First-principles data

## Bi2S2IBr (Pmm2)
derived from a calculation of effective masses (r²SCAN on HSE06+D3's structure, without spin-orbit coupling) results
avg. in-plane mh* from r2SCAN: 0.63 mₑ

## ordered W₀.₅Mo₀.₅Te₂ (P6̄m2, #187)
derived from a calculation of effective masses (r²SCAN on HSE06+D3's structure, without spin-orbit coupling) results
avg. in-plane mh* from r2SCAN: 1.05 mₑ

## TlIn₂Br₃ (Cmcm, #63)
r2SCAN meta-GGA results
avg. in-plane mh* from r2SCAN: 0.27 mₑ

## Cu3Ga3Te2I8 (C222)
derived from a calculation of effective masses (r²SCAN on HSE06+D3's structure, without spin-orbit coupling) results
avg. in-plane mh* from r2SCAN: 0.77 mₑ